A surface Co atom (bonded to H and 9 Co, and to C of the adsorbate; 0.1 Å above the adsorbate-free surface's top heavy atom) beside intact adsorbed AlMe2Cl on pristine Co(0001) (adsorbate coverage of 1.19 per nm²) was studied in r2SCAN+rVV10 (remark: partly dissociated, with a bond stretched by over 18%; at best metastable, as a reacted form is lower), where its length of the Co–H bond equals 1.84 Å, its shortest Co–Co bond length equals 2.41 Å, its longest Co–Co bond length equals 2.51 Å and its d(Co–C_ads) equals 2.30 Å.